DFT results

Al$_{3}$Rh$_{2}$Ir(001) in C2/m, no. 12 (19.0 Å thick) was studied in WC, where its density of electronic states g(E) within roughly 0.2 eV on either side of the Fermi level equals 0.260 states/eV per atom.
Within DFT (LDA), the (110) surface of Ni2GeSi in Pmm2 (4.6 Å film) is found to have a density of electronic states g(E) within roughly 0.2 eV on either side of the Fermi level of 0.389 states/eV per atom.
Within DFT (LDA), L12 FeNi$_{3}$(111) in Pm$\bar{3}$m, no. 221 (4.0 Å thick) is found to have a density of electronic states g(E) within roughly 0.2 eV on either side of the Fermi level of 1.181 states/eV per atom, a spin polarisation of the electronic states near the Fermi level of -70.68 % and a largest local spin magnetic moment μ$_{spin}$ of 2.754 μ_B.
Within DFT-r2SCAN, PtHfGe$_{2}$(100) in Pmn2$_{1}$, no. 31 (3.9 Å thick) (remark: doubtful) is found to have a density of electronic states g(E) within roughly 0.2 eV on either side of the Fermi level of 0.313 states/eV per atom.
rutile-type RuO$_{2}$(100) (4.5 Å thick) was studied in DFT-PBE, where its density of electronic states g(E) within roughly 0.2 eV on either side of the Fermi level equals 0.962 states/eV per atom.
NiSi$_{2}$(110) in Fm$\bar{3}$m, no. 225 (7.7 Å thick) was studied in DFT (LDA) (remark: doubtful), where its density of electronic states g(E) within roughly 0.2 eV on either side of the Fermi level equals 0.265 states/eV per atom.
Within DFT-PBE, hcp Hf(11$\bar{2}$0) (4.8 Å thick) is found to have a density of electronic states g(E) within roughly 0.2 eV on either side of the Fermi level of 1.079 states/eV per atom.
Within DFT-PBE, Hf$_{2}$MgN$_{3}$I(110) in P4/mmm, no. 123 (11.2 Å thick) is found to have a density of electronic states g(E) within roughly 0.2 eV on either side of the Fermi level of 0.291 states/eV per atom.